First-principles data

Formula & Symmetry & System & experiment & Functional & Remark & Formation energy [eV atom⁻¹] \\
\hline
massicot (lead monoxide) & - & - & formation enthalpy = -218 kJ/mol (298 K, yellow form) & rSCAN & doubtful: it includes the strain energy of another functional's geometry & -1.2 \\
LaIrAl & P$\bar{6}$2m, no. 189 & - & - & PBEsol & - & -0.8 \\
Cu$_{2}$HgSiSe$_{2}$Te$_{2}$ & Aem2, no. 39 & - & - & r²SCAN & - & -0.2 \\
SrMg$_{2}$Au & Cmcm, no. 63 & - & - & PBEsol & - & -0.5 \\
ScPt$_{2}$In & P4/mmm, no. 123 & - & - & PBEsol & - & -0.9 \\
In3GaSe3S & Pmc21 & sheet, 1 layer & - & vdW-DF2 & doubtful: it includes the strain energy of another functional's geometry & -0.4 \\
CaYCu$_{2}$Ga$_{4}$ & Amm2, no. 38 & - & - & HSE06 & doubtful: it includes the strain energy of another functional's geometry & -0.5 \\
BaMg2Ag2Ga2 & R-3m & - & - & HSE06 & doubtful: it includes the strain energy of another functional's geometry & -0.3 \\
ordered Ag$_{2}$HgSnSe$_{0.5}$S$_{3.5}$ & P1, no. 1 & - & - & MS-PBEl & doubtful: it includes the strain energy of another functional's geometry & -0.2 \\
rhombohedral chromium trichloride & R$\bar{3}$, no. 148 & - & CrCl3 (phase not stated): formation enthalpy = -556.5 kJ/mol, or -1.442 eV/atom (298 K) & r2SCAN+rVV10 & - & -1.6 \\
Ta3W3Mo2 & Immm & - & - & r²SCAN & - & -0.1 \\
Cr$_{3}$PtAu$_{4}$ & Cmmm, no. 65 & - & - & PBEsol & not the ground state; doubtful: it relaxed to a cell whose proportions differ from the given one's by over 8% & 0.2 \\
Y$_{4}$Ni$_{3}$Ga & Pmm2, no. 25 & - & - & HSE06 & doubtful: it includes the strain energy of another functional's geometry & -0.5 \\
RaAg$_{2}$SnS$_{4}$ & I222, no. 23 & - & - & r²SCAN & - & -0.9 \\
Fe$_{3}$Ir & Pmmn, no. 59 & - & - & PBEsol & doubtful & -0.1 \\
Ag$_{5}$Al$_{2}$ & I4/mmm, no. 139 & - & - & r2SCAN+D3(BJ)-ATM & - & 0.0 \\